DFT results

formula	space group	case	method	remark	result
scandium(III) telluride	-	freestanding sheet	PBE	-	mean nearest-neighbor separation 2.888 Å; geometric thickness (center to center of the outermost atoms) 6.898 Å; a-axis lattice constant 4.147 Å; average Sc-site bond length (6 nearest neighbors) 2.955 Å
ordered Sn₀.₅Ge₀.₅O	P4/nmm	+3% biaxial strain in (001), no Poisson relaxation	r2SCAN+rVV10	-	mean nearest-neighbor separation 2.171 Å; minimum first-shell coordination distance d_min of Sn 2.224 Å; distance from Sn to its farthest first-shell neighbor 2.224 Å
Nb1 S2 Te2 W1	P3m1	uniaxial ε_[112̄0] = +3%, ε⊥ = 0	PBE+D3(BJ)	-	mean nearest-neighbor separation 2.540 Å; minimum first-shell coordination distance d_min of Te 2.720 Å; distance from Te to its farthest first-shell neighbor 2.796 Å
titanium diselenide	-	freestanding sheet, both in-plane lattice constants changed by +1.2%	PBEsol	-	mean nearest-neighbor separation 2.541 Å; geometric thickness (center to center of the outermost atoms) 3.076 Å; minimum first-shell coordination distance d_min of Ti 2.541 Å; distance from Ti to its farthest first-shell neighbor 2.541 Å
Ge1 Hf3 O8	Pmmm	-	PBE	doubtful	mean nearest-neighbor separation 2.037 Å; lattice constant b 6.761 Å; c-axis lattice parameter 6.834 Å; average Hf-site bond length (6 nearest neighbors) 2.090 Å
D022 niobium trialuminide	I4/mmm	+1.5% shear deformation between [110] and [001]	PBEsol	-	mean nearest-neighbor separation 2.701 Å; minimum first-shell coordination distance d_min of Al 2.699 Å; distance from Al to its farthest first-shell neighbor 2.888 Å
ordered CdS₀.₅Se₀.₅	P6₃mc	using the Hg₂SSe cell parameters	PBE	-	mean nearest-neighbor separation 2.630 Å; average Cd-site bond length (4 nearest neighbors) 2.659 Å
Ge1 O6 Sr2 Ti1	P3̄m1	using the Sr₂GeMnO₆ cell parameters	PBEsol	-	mean nearest-neighbor separation 2.068 Å; average Ti-site bond length (6 nearest neighbors) 1.955 Å
AuO4I	I-42m	-	PBE+D3(BJ)	doubtful	mean nearest-neighbor separation 1.914 Å; a-axis lattice constant 5.168 Å; c-axis lattice parameter 7.208 Å; average Au-site bond length (4 nearest neighbors) 2.289 Å
Hf2S3Se	-	sheet	r2SCAN	-	mean nearest-neighbor separation 2.559 Å; geometric thickness (center to center of the outermost atoms) 3.021 Å; a-axis lattice constant 3.670 Å; lattice constant b 6.354 Å; average Hf-site bond length (6 nearest neighbors) 2.573 Å
hexagonal Mg₂Ni	-	+2.4% biaxial strain in (101̄0), no Poisson relaxation	PBEsol	-	mean nearest-neighbor separation 2.649 Å; minimum first-shell coordination distance d_min of Ni 2.588 Å; distance from Ni to its farthest first-shell neighbor 2.718 Å
HfSn3S8	-	sheet	r2SCAN	-	mean nearest-neighbor separation 2.560 Å; geometric thickness (center to center of the outermost atoms) 2.947 Å; a-axis lattice constant 3.657 Å; lattice constant b 12.74 Å; average Hf-site bond length (6 nearest neighbors) 2.557 Å
Co2 In5 Zr4	P2/m	+3% biaxial strain in (001), no Poisson relaxation	PBEsol	-	mean nearest-neighbor separation 2.716 Å; minimum first-shell coordination distance d_min of In 2.804 Å; distance from In to its farthest first-shell neighbor 3.352 Å
BaHCl	P63/mmc	on the lattice of SrHCl	PBEsol	-	mean nearest-neighbor separation 2.602 Å; average Ba-site bond length (3 nearest neighbors) 2.357 Å
ordered Hf₀.₅Ti₀.₅O₂	P6₃	using the GeTiO₄ cell parameters	PBEsol	-	mean nearest-neighbor separation 1.803 Å; average Hf-site bond length (4 nearest neighbors) 1.924 Å
IrRhCu6	P-6m2	+2.4% biaxial strain in the (0001) plane, other dimensions held	PBEsol	-	mean nearest-neighbor separation 2.585 Å; minimum first-shell coordination distance d_min of Cu 2.581 Å; distance from Cu to its farthest first-shell neighbor 2.680 Å